r²SCAN gives a cubic Sr2NiO4(210) slab (Fd-3m) (Ni-terminated, with O beneath and, on the other side, O-terminated, with Sr2O2 beneath) an average tensile surface stress (τ11 + τ22)/2 of -0.8 N/m.

r²SCAN predicts that the (100) surface of Lu2Ta2O7 (Fd-3m) (ending in 3 O (out of 5 O) over O and, on the other side, ending in 2 O (out of 5 O) over O) has an average tensile surface stress (τ11 + τ22)/2 of 1.1 N/m.

r²SCAN gives the (001) surface of Ag3SeF8 (C222) (ending in half a plane of Ag over 2 F and, on the other side, ending in half a plane of Ag over AgF2) an average tensile surface stress (τ11 + τ22)/2 of 0.3 N/m.